First-principles data

Crystal, Space group, Case, Functional, Remark, Result
CuBC4N4, P-43m, "Ni substituting for B, 1 in 4", SCAN+rVV10, -, total spin magnetic moment of the cell 1 μ_B; largest atomic spin magnetic moment 0.208 μ_B
SnGe12Si3, Pm, "Ge-site In (In(Ge)) (site 12 of 12), 1 in 24", DFT (r2SCAN), doubtful, total spin magnetic moment of the cell 0.097 μ_B; largest atomic spin magnetic moment 0.007 μ_B
delafossite YCuO2, R-3m, "Cu-site Rh (Rh(Cu)), 14.3% Rh", DFT (PBEsol), -, total spin magnetic moment of the cell 2 μ_B
cubic double perovskite Ba2UZnO6, -, "neutral U-on-Ba antisite defect (U(Ba)), 40-atom cell", PBEsol+SOC, "doubtful: the moment doesn't fit the electron count, so bands are partly filled on this k-mesh", total spin magnetic moment of the cell 3.058 μ_B; largest atomic spin magnetic moment 1.157 μ_B; maximum absolute local orbital moment 1.525 μ_B
CdAs2, I4122, "As-site Mn (Mn(As)), 1 in 16", mBEEF, -, total spin magnetic moment of the cell 4 μ_B; largest atomic spin magnetic moment 3.987 μ_B
Cs4RbCuSb2, R-3m, "neutral Sb vacancy, 32-atom cell", DFT (PBEsol), "doubtful: the moment doesn't fit the electron count, so bands are partly filled on this k-mesh", total spin magnetic moment of the cell 0.750 μ_B; largest atomic spin magnetic moment 0.035 μ_B
NbCr2Se6, -, "neutral Nb-on-Cr antisite defect (Nb(Cr)) in a sheet, 27-atom cell", hybrid DFT (HSE06), doubtful, total spin magnetic moment of the cell 13.56 μ_B
Ga4Al4Te3Se5, P3m1, "Cl substituting for Se (site 2 of 5), 1 in 20", r2SCAN+D4, "doubtful: the moment doesn't fit the electron count, so bands are partly filled on this k-mesh", total spin magnetic moment of the cell 0.778 μ_B; largest atomic spin magnetic moment 0.053 μ_B
Cd3HgZn2S6, P3m1, "S-site P (P(S)) (site 5 of 6), 1 in 18", r2SCAN+rVV10, doubtful, total spin magnetic moment of the cell 0.438 μ_B; largest atomic spin magnetic moment 0.074 μ_B
TiMnPtAl, F-43m, "Ti-site Sc (Sc(Ti)), 1 in 8", r2SCAN+rVV10, "doubtful: the moment doesn't fit the electron count, so bands are partly filled on this k-mesh", total spin magnetic moment of the cell 20.56 μ_B; largest atomic spin magnetic moment 3.305 μ_B
Rb2KTlBr4, P2/m, "neutral Rb vacancy (V(Rb)) (site 1 of 2), 32-atom cell", WC, -, total spin magnetic moment of the cell 0.996 μ_B; largest atomic spin magnetic moment 0.130 μ_B
Cu2ZnGeTe4, I-4, "Cr substituting for Ge, 1 in 4", DFT (r2SCAN), "doubtful: the moment doesn't fit the electron count, so bands are partly filled on this k-mesh", total spin magnetic moment of the cell 2.218 μ_B; largest atomic spin magnetic moment 3.336 μ_B
TiVO4, P-1, "O-site S (S(O)) (site 3 of 4), 1 in 24", r2SCAN+rVV10, -, total spin magnetic moment of the cell 6 μ_B; largest atomic spin magnetic moment 0.783 μ_B
wurtzite BeO, -, "O-site Ge (Ge(O)), 1 in 24", LAK, -, total spin magnetic moment of the cell 2 μ_B; largest atomic spin magnetic moment 0.793 μ_B
Mg7CoGe6O21, P-1, close pair, DFT (r2SCAN), -, total spin magnetic moment of the cell 2 μ_B; largest atomic spin magnetic moment 0.796 μ_B
KSbP2O8, R-3, "O-site As (As(O)) (4-fold site), 1 in 32", DD-RSH-CAM, -, total spin magnetic moment of the cell 1 μ_B; largest atomic spin magnetic moment 0.371 μ_B
K3AuSe2, R-3c, "neutral Se-on-Au antisite defect (Se(Au)), 24-atom cell", hybrid DFT (HSE06), -, total spin magnetic moment of the cell 1 μ_B
WAl5, P6322, "Al-site Fe (Fe(Al)) (site 2 of 3), 1 in 40", N12, doubtful, total spin magnetic moment of the cell 2.487 μ_B
Pb8S3Se3Te2, Pm, "neutral Se vacancy (V(Se)) (site 1 of 3), 32-atom cell", r2SCAN+rVV10, -, total spin magnetic moment of the cell 0.000 μ_B; largest atomic spin magnetic moment 0.000 μ_B
Rb5Co2O4, P-1, "Co-site Fe (Fe(Co)) (3-fold site), 1 in 8", r2SCAN+rVV10, -, total spin magnetic moment of the cell 21 μ_B; largest atomic spin magnetic moment 3.170 μ_B
Hf3GeO8, I-42m, "Hf-site Sc (Sc(Hf)) (8-fold site), 1 in 12", DFT (r2SCAN), "doubtful: the moment doesn't fit the electron count, so bands are partly filled on this k-mesh", total spin magnetic moment of the cell 0.870 μ_B; largest atomic spin magnetic moment 0.066 μ_B
BaSr2CrF8, P-1, "neutral Sr vacancy, 36-atom cell", LDA+U, -, total spin magnetic moment of the cell 10 μ_B; largest atomic spin magnetic moment 3.767 μ_B
Ga5AlP2As4, P3m1, "neutral P vacancy (V(P)) (site 1 of 2), 36-atom cell", WC, doubtful, total spin magnetic moment of the cell 0.071 μ_B; largest atomic spin magnetic moment 0.006 μ_B
MgZrCo, Cmcm, "neutral Zr vacancy (V(Zr)), 36-atom cell", DFT (PBEsol), doubtful, total spin magnetic moment of the cell 1.862 μ_B